First-principles data

## Sc3TaO7 (space group C222_1, orthorhombic)
MACE-MPA-0 (machine-learned potential) results
volume: 12 Å³ per atom